| compound | space group | case | theory | remark | result |
|---|---|---|---|---|---|
| Rh(acac) + O → Rh(CH₃C(O)CHC(CH₂)O) + OH, all species adsorbed, on Rh(100) | - | acac: acetylacetonate | rev-vdW-DF2 | this method puts whole depositions too far uphill | reaction energy relative to isolated adsorbed species, without coadsorbate interactions -0.42 eV |
| hexagonal La₂O₃ | - | vacancy–zirconium complex (Vac_O–Zr_La), charge q = +1, host site O (CN 6, d(O–La) = 2.73 Å) | r2SCAN | - | net atomic charge from Bader analysis for one O atom 2.1 Å from the center of the defect -1.39 e; net atomic charge from Bader analysis for one O atom 2.2 Å from the center of the defect -1.36 e; net atomic charge from Bader analysis for one O atom 2.6 Å from the center of the defect -1.43 e; net atomic charge from Bader analysis for one La atom 3.0 Å from the center of the defect 1.96 e; average Bader charge of 2 La atoms 3.1 Å from the defect center 1.96 e; net atomic charge from Bader analysis for one La atom 3.2 Å from the center of the defect 1.99 e |
| In-Ga-O in the amorphous phase (In:Ga at. ratio 2:1) | - | O atom (of a hydroxyl; neighbours Ga at 1.90 Å (which has 5 O), In at 2.08 Å (5 O); H at 0.987 Å; 0.99 Å from the defect) at interstitial H (charge +1; as a hydroxyl; nearest metals Ga at 2.5 Å, In at 2.7 Å, In at 2.8 Å, Ga at 3.1 Å and In at 3.1 Å), 1 eV broadening applied, energy calibrant: measured ZnO peak | r2SCAN with half a core hole | such values missed their lab check; a learned potential made the glass; includes a lasting rearrangement of the glass | X-ray absorption onset E_onset at the O K edge (0.25 Mb criterion) 533.54 eV; absorption-weighted mean photon energy ⟨E⟩ at the O K edge from 528 to 548 eV 540.29 eV; O K-edge XANES peak energy (peak 1 of 3) 536.6 eV; absorption peak position E_peak at the O K edge (peak 2 of 3) 540.0 eV; E_peak (O K-edge absorption, peak 3 of 3) 546.6 eV |
| ordered Ga₀.₂₅Al₀.₇₅P | P4̄3m, #215 | substitutional copper impurity at the aluminum site (Cu_Al), ordered alloy | DD-RSH-CAM | - | nearest-neighbour distance d_NN of Cu (neighbour: P), charge 0 2.34 Å; off-center distance of the Cu dopant, charge state 0 0.11 Å; nearest-neighbour distance d_NN of Cu (neighbour: P), charge -1 2.38 Å; off-center distance of the Cu dopant, charge state -1 0.01 Å; nearest-neighbour distance d_NN of Cu (neighbour: P), charge -2 2.34 Å; off-center distance of the Cu dopant, charge state -2 0.01 Å |
| β-Ga₂O₃ | C2/m, #12 | substitutional carbon impurity at the oxygen site (C_O), O(3-fold) site, two fourfold-coordinated Ga neighbours, -1 charge state, 1 unpaired spin(s), no phonon scattering by free carriers, 1×10^20 defects per cm³, orientation-averaged | PBEsol (partly with r2SCAN force constants) + T-matrix and Boltzmann transport | the same calculation in r2SCAN missed its lab check on dopants that give free carriers; the defect's scattering is probably a little low; leaves out scattering by the defect's spin or reorientation; probably a little high, from the phonon mesh | decrease in the lattice contribution to the thermal conductivity at 300 K 5.7 %; 300 K thermal resistivity rise due to defects 3.5 m K/kW |
| a-In–Ga–Zn–O with cation ratio In:Ga:Zn = 5:1:3 | - | O atom (bonded to 3 In and 1 Zn; 2.53 Å from the defect) at an O vacancy (charge 0; the missing O was bonded to 3 In and 1 Zn; nearest metals Zn at 1.7 Å, In at 2.0 Å, In at 2.2 Å, In at 2.8 Å and Zn at 3.0 Å) | r2SCAN | not checked against measurements; a learned potential made the glass; it may ionize in a larger cell; with the core hole its sign may differ | ΔE_B(O 1s, initial state) with respect to the pristine-film O average 0.47 eV; O 1s binding energy shift without final-state effects, relative to the same atom in the absence of the defect 0.00 eV |
| a-In–Ga–Zn–O with cation ratio In:Ga:Zn = 2:3:1 | - | O atom (bonded to 2 In, 1 Ga and 1 Zn; 3.05 Å from the defect) at an O vacancy (charge 0; the missing O was bonded to 2 In and 1 Ga; nearest metals Ga at 1.5 Å, In at 2.4 Å, In at 2.5 Å, Zn at 2.9 Å and Ga at 2.9 Å) | r2SCAN | such values missed their lab check; a learned potential made the glass | electric quadrupole coupling constant C_Q of the O-17 nucleus -2.06 MHz; quadrupolar asymmetry parameter η_Q 0.50 |
| otherwise H-covered Si(001)-2×1 | - | reaction Br* + H* → HBr(g) (recombinative desorption) at facing atoms of two dimer rows (Si-Br and Si-H), 2.36 nm² cell | r2SCAN+rVV10 | this method missed its lab check on barriers; no saddle was found | reaction barrier 3.28 eV |